Simulation summary

We ran DFT-PBEsol on AlInSc2N4 (R3m) (+2.25% equibiaxial strain in (0001)) and found that its energy difference ΔE with respect to the unstrained lattice is 15.65 meV per atom and its average in-plane normal stress (+ tensile, − compressive) is 10.19 GPa.

When Y3Fe2Hg (P4/mmm) is calculated with PET-OMat-S (machine-learned potential) (remark: not the ground state), the formation energy is -0.06 eV atom⁻¹.

We ran HSE12s on BeMgCd2Te4 (P-42m) and found that its calculated band gap is 2.38 eV.

When MgHgZn3S3Te2 (Cm) is calculated with DFT-HSE06, the formation energy is -0.77 eV atom⁻¹.

We ran DFT-HSE06 on Mg3Ni2Rh (P4/mmm) and found that its DOS near EF (about ±0.2 eV) is 0.239 states/eV per atom.

When InLa3S (Pm-3m) is calculated with DFT-HSE06, the bulk modulus is 56 GPa.

We ran DFT-PBEsol on Sr2SeTe (R3m) (remark: without LO-TO splitting) and found that its highest-frequency Γ mode without LO–TO splitting is 163 cm⁻¹.

We ran DFT-r2SCAN on K4CsH5 (C2/m) and found that its hole conductivity effective mass (directional harmonic mean) is 1.666 m₀.

When Ag2Rb2SeTe (P-6m2) (-3% equibiaxial strain in (10-10)) is calculated with DFT-PBEsol, the calculated band gap is 0.00 eV.

When SnMgF6 (P312) is calculated with G0W0+BSE, the Eb (lowest direct exciton) is 2.428 eV, the lowest dipole-allowed exciton energy is 7.122 eV and the index of refraction n at a wavelength of 589 nm accounting for electron-hole attraction is 1.456.

We ran Stillinger-Weber (force field) on ZnCd6Se7 (R3m) and found that its Voigt–Reuss–Hill shear modulus is 30.53 GPa, its E_Hill is 77.38 GPa, its elastic stiffness c11 is 102.1 GPa, its elastic stiffness c12 is 35.98 GPa, its elastic stiffness c13 is 31.00 GPa and its elastic stiffness c33 is 98.52 GPa.

We ran SevenNet-0 (machine-learned potential) on Al4N2PSb (Pm) (+0.5% uniaxial strain parallel to [001]) and found that its energy difference ΔE with respect to the unstrained lattice is 0.118 meV per atom and its uniaxial stress σ (positive in tension) is 0.444 GPa.

When Ti3MoC4 (I4/mmm) is calculated with DFT-PBEsol, the DOS near EF (about ±0.2 eV) is 0.297 states/eV per atom, the Voigt–Reuss–Hill shear modulus is 216.9 GPa, the E_Hill is 523.3 GPa, the elastic stiffness c11 is 647.6 GPa, the elastic stiffness c12 is 127.5 GPa and the elastic stiffness c13 is 122.1 GPa.

When Hf2SnNbSe8 (P3m1) is calculated with DFT-HSE06, the calculated band gap is 0.00 eV.

When ZnCa2O3 (Cmc21) is calculated with DFT-PBEsol, the cell volume per atom is 14.5 Å³ per atom.

We ran HSE06+D3(BJ) on Cu2VTeS3 (Cm) and found that its cell volume per atom is 20.3 Å³ per atom.